First-principles data

Al on Si's site in beta-Si3N4 [P63/m] (charge 0, spin 1/2, about Cs symmetry, nucleus: N with 3 Si at 1.74 to 1.76 Å, 2.82 Å from the atom with the most spin, mean of 2 alike) was studied in DFT-HSE06, where its ¹⁴N HFC principal value A_ii (lowest in magnitude) equals 1.05 MHz, its ¹⁴N principal hyperfine coupling constant (middle by magnitude) equals 1.06 MHz, its A(¹⁴N) principal value (largest in magnitude) equals 19.7 MHz and its core spin-polarisation contribution to the ¹⁴N Fermi contact term equals -6.08 MHz.